Simulation summary

r2SCAN gives ZrAgSb2 (Pmmn) a calculated band gap of 0.00 eV.

r²SCAN+rVV10 gives tellurium chloride pentafluoride (#1) a calculated band gap of 3.85 eV.

r2SCAN gives ordered CuSiAsSe₀.₅S₀.₅ (#6) a calculated band gap of 0.48 eV.

HSE06 gives ordered Na₀.₇₅Li₀.₂₅CO₂ (#1) a calculated band gap of 5.10 eV.

r2SCAN gives K₂MgSi (#194) a calculated band gap of 0.00 eV.

r2SCAN gives Pa₂MnCo₅B₂ (#127) a calculated band gap of 0.00 eV.

r2SCAN predicts that CsCuThTe₃ (#63) has a calculated band gap of 1.41 eV.

HSE06 predicts that NaCuNb₂S₄ (#156) has a calculated band gap of 0.66 eV.

HSE06 with spin-orbit coupling gives Ca2AgSb (Fm-3m) a calculated band gap of 0.07 eV.

B3LYP predicts that BeCd7SnSi7As12P4 (P1) has a calculated band gap of 1.39 eV.

HSE06 gives AgAu₂TaTe₄ (#156) a calculated band gap of 0.00 eV.

HSE06 gives Cr₂Zr₂TiO₁₂ (#2) a calculated band gap of 3.55 eV.

In the lab, SnO2 (P42/mnm) shows a band gap of 3.6 eV (n-type). r2SCAN predicts that rutile SnO2 (P42/mnm) has a calculated band gap of 1.77 eV.

PBEsol gives ThSiS₄ (#122) a calculated band gap of 1.99 eV.

r2SCAN predicts that ScZrNi (#127) has a calculated band gap of 0.00 eV.

HSE06 gives double perovskite Ca₂GaTaO₆ a calculated band gap of 6.09 eV.

rev-vdW-DF2 predicts that Li2CuGe (P63/mmc) has a calculated band gap of 0.00 eV.

r²SCAN+rVV10 gives GaAlAs2O8 (P-1) a calculated band gap of 2.99 eV.

HSE06 predicts that Ca₄Ga₆O₁₃ (#217) has a calculated band gap of 4.81 eV.

HSE06 with spin-orbit coupling gives Y₃BiO₆ (#206) a calculated band gap of 3.24 eV.

HSE06 predicts that Zn₂InO₂(BO₃) (#55) has a calculated band gap of 3.90 eV.

r²SCANh gives RaSiP₂ (#15) a calculated band gap of 1.63 eV.

r2SCAN gives SmTiO₂N (#7) (remark: 4f levels left out) a calculated band gap of 2.17 eV.

HSE06 gives CsTaWN₄ (#82) a calculated band gap of 2.34 eV.